Computed values

aqueous Ti(OH)3-OTi(OH)3, before any attack on the bond shown by the dash
functional: ωB97M-V/SMD//B3LYP-D4
Ti-O Wiberg bond order (bond to the leaving group): 0.99
intrinsic atomic orbital charge on the central Ti: 1.53 e
intrinsic atomic orbital charge on the leaving O: -0.75 e
HOMO energy: -11.124 eV
LUMO energy (may be a diffuse state): 0.459 eV

first intermediate of Ti–O bond scission in TiF3-OTi(OH)3 (TiO2 cluster model) by H3PO4 in water, 3 further explicit waters, etchant at 1 mol/L, a path on which the metal first binds the new group; at this point: with the bond whole and a new group other than water on the metal
functional: ωB97M-V/SMD//B3LYP-D4
Ti-O Wiberg bond order (bond to the leaving group): 1.18
intrinsic atomic orbital charge on the central Ti: 1.61 e
intrinsic atomic orbital charge on the leaving O: -0.71 e

the first intermediate in the aqueous cleavage of the Ti-O bond of Ti(OH)3-OSi(OH)3 (a cluster model of a silicate of Ti) by HF, 3 further explicit waters, etchant at 1 mol/L, a path on which the metal first binds the new group; at this point: with the bond whole and a new group other than water on the metal
functional: ωB97M-V/SMD//B3LYP-D4
Ti-O Wiberg bond order (bond to the leaving group): 0.93
intrinsic atomic orbital charge on the central Ti: 1.58 e
intrinsic atomic orbital charge on the leaving O: -0.88 e
Ti-F Wiberg bond order (new bond): 0.75

second intermediate in the aqueous cleavage of the Ti-O bond of Ti(OH)3-OTi(OH)3 (a cluster model of TiO2) by H2O2 (keeping its O-O bond), 3 further explicit waters, etchant at 1 mol/L, a path on which the metal first binds the new group; at this point: with the bond whole and a new group other than water on the metal
functional: ωB97M-V/SMD//B3LYP-D4
Ti-O Wiberg bond order (bond to the leaving group): 0.89
intrinsic atomic orbital charge on the central Ti: 1.49 e
intrinsic atomic orbital charge on the leaving O: -0.75 e

the second transition state in the aqueous cleavage of the Ti-O bond of TiF3-OTi(OH)3 (a cluster model of TiO2) by HCl, 3 further explicit waters, etchant at 1 mol/L, its parts already together, a path on which the metal first binds the new group; at this point: H transfer
functional: ωB97M-V/SMD//B3LYP-D4
Ti-O Wiberg bond order (bond to the leaving group): 0.56
intrinsic atomic orbital charge on the central Ti: 1.55 e
intrinsic atomic orbital charge on the leaving O: -0.79 e